Simulation summary

With rev-vdW-DF2, we obtain for L12 Al3Y (space group Pm-3m) a DOS within ~0.2 eV of EF of 0.318 states/eV per atom and an avg. Fermi velocity vF of 7.693 10⁵ m/s.
Calculations on W2MoSi6 (space group Fmmm) with DFT-HSE06 yield a DOS within ~0.2 eV of EF of 0.052 states/eV per atom.
Calculations on Ti5Pd (space group Cmmm) with r2SCAN+SOC yield a DOS within ~0.2 eV of EF of 1.235 states/eV per atom.
With rev-vdW-DF2, we obtain for Ti2NbB2 (space group P4/mbm) (constrained to the Ti2VB2 lattice) a DOS within ~0.2 eV of EF of 0.801 states/eV per atom.
With DFT-PBEsol, we obtain for Ba2CuAg (space group R3m) a DOS within ~0.2 eV of EF of 0.678 states/eV per atom, an avg. Fermi velocity vF of 3.678 10⁵ m/s, a Voigt–Reuss–Hill shear modulus of 8.23 GPa, a modulus of elasticity (Hill average) of 21.43 GPa, an elastic constant C11 of 41.91 GPa and an elastic constant C12 of 17.06 GPa.
With DFT-r2SCAN, we obtain for In3AsS2 (space group Immm) (constrained to the Sc3AsS2 lattice) a DOS within ~0.2 eV of EF of 0.243 states/eV per atom.
With DFT-PBEsol, we obtain for HfNb3CN2 (space group Imm2) a DOS within ~0.2 eV of EF of 0.440 states/eV per atom, a Voigt–Reuss–Hill shear modulus of 152.1 GPa, a modulus of elasticity (Hill average) of 383.7 GPa, a Hill-averaged Poisson ratio of 0.262, a speed of sound (longitudinal, polycrystalline) of 6.996 km/s and a speed of sound (shear waves, polycrystal) of 3.975 km/s.
Calculations on MgPdAgIn (space group F-43m) with DFT-PBEsol yield a DOS within ~0.2 eV of EF of 0.293 states/eV per atom, an avg. Fermi velocity vF of 11.96 10⁵ m/s, a Voigt–Reuss–Hill shear modulus of 32.18 GPa, a modulus of elasticity (Hill average) of 87.59 GPa, an elastic constant C11 of 119.9 GPa and an elastic constant C12 of 97.46 GPa.
With BEEF-vdW, we obtain for H2I3 (space group Fdd2) (remark: doubtful: it relaxed to a cell whose proportions differ from the given one's by over 8%) a DOS within ~0.2 eV of EF of 0.594 states/eV per atom.
Calculations on Mo6PtIr (space group Pm-3) with DFT-r2SCAN yield a DOS within ~0.2 eV of EF of 1.214 states/eV per atom.
Calculations on YPt2Zn3 (space group Imm2) with DFT-HSE06 yield a DOS within ~0.2 eV of EF of 0.282 states/eV per atom.
With HSEsol, we obtain for PtPdAgIn (space group Pmmm) a DOS within ~0.2 eV of EF of 0.175 states/eV per atom and an avg. Fermi velocity vF of 7.128 10⁵ m/s.